Simulation summary

Calculations on Sn<sub>4</sub>S<sub>3</sub>Se<sub>4</sub>Te (P3m1) with r2SCAN+D3(BJ) yield a density of 5.662 g/cc, an average nearest-neighbor distance of 2.728 angstrom, a cell length a of 3.740 angstrom, a lattice parameter c of 24.57 angstrom and an average distance from the Sn site to its 6 nearest neighbors of 2.806 angstrom. With r²SCAN, we obtain for Mo<sub>3</sub>W<sub>4</sub>N<sub>7</sub> (P-6m2) (P-6m2 order with 7% unlike pairs) a density of 13.04 g/cc, an average nearest-neighbor distance of 2.178 angstrom, a cell length a of 2.863 angstrom and a lattice parameter c of 20.12 angstrom.